Calculated properties

[DFT (r2SCAN)] CaRu2Al2B (P4/mmm): total magnetic moment per atom = 0.00 μ_B/atom
[DFT (r2SCAN)] Zr6AlO (R-3): total magnetic moment per atom = 0.00 μ_B/atom
[DFT (r2SCAN)] tetragonal AuCe2O2 (I4/mmm) (remark: the magnetic order is undecided): total magnetic moment per atom = 0.42 μ_B/atom
[r2SCAN+D4] tetragonal MoCdTeO6 (P-421m): total magnetic moment per atom = 0.00 μ_B/atom